r²SCAN+rVV10 gives melt-quenched amorphous (La₂O₃)₀.₆₁(Y₂O₃)₀.₃₉ (remark: a learned potential made the glass) a vibrational specific heat (harmonic, T = 100 K) of 0.181 kJ/(kg K), a vibrational specific heat (harmonic, T = 150 K) of 0.259 kJ/(kg K), a vibrational specific heat (harmonic, T = 200 K) of 0.311 kJ/(kg K), a vibrational specific heat (harmonic, T = 250 K) of 0.345 kJ/(kg K), a vibrational specific heat (harmonic, T = 300 K) of 0.368 kJ/(kg K) and a vibrational specific heat (harmonic, T = 400 K) of 0.394 kJ/(kg K).
r2SCAN predicts that a-Zr₇₄Ir₂₆ (at.%) (remark: a learned potential made the glass) has a vibrational specific heat (harmonic, T = 500 K) of 0.209 kJ/(kg K) and a vibrational specific heat (harmonic, T = 600 K) of 0.210 kJ/(kg K).
r²SCAN+rVV10 gives amorphous Ge10Te83S7 (remark: a learned potential made the glass) a vibrational specific heat (harmonic, T = 500 K) of 0.213 kJ/(kg K) and a vibrational specific heat (harmonic, T = 600 K) of 0.214 kJ/(kg K).
r²SCAN+rVV10 predicts that melt-quenched amorphous (HfO₂)₀.₉₃(Ta₂O₅)₀.₀₇ (remark: a learned potential made the glass) has a vibrational specific heat (harmonic, T = 500 K) of 0.321 kJ/(kg K) and a vibrational specific heat (harmonic, T = 600 K) of 0.332 kJ/(kg K).